{"compound": "O vacancy near the interface of HfO₂ on SiO₂ on Si(001)", "system": "d = 0.1 Å on the amorphous HfO₂ side of interface 3 (second SiO₂/HfO₂ interface), bonded to 2 Hf and 1 Si", "method": "r2SCAN", "remark": "one site in one model; shallow levels aren't counted", "Fermi-level-independent charge state within the band gap of Si [e]": 0.00}